Computed values

Formula & Symmetry & Method & Altermagnetic (AM) stabilisation energy ΔE = min(E$_{non}$-AM) − min(E$_{AM}$) [meV per magnetic atom] & Average AM spin splitting [eV] & Largest altermagnetic splitting between spin-up and spin-down bands [eV] \\
\hline
Fe$_{2}$MgN$_{4}$Si & Pmn2$_{1}$ & DFT (r2SCAN) & 11.9 & 0.024 & 0.13 \\